DFT results

crystal & space group & theory & result \\
\hline
Tl2VBr4F2 & I4/mmm & r2SCAN+rVV10 & formation energy per atom -1.59 eV/atom \\
BaZrSe3 & Pm-3m & r2SCAN+rVV10 & G 34.5 GPa; Young modulus 88.4 GPa \\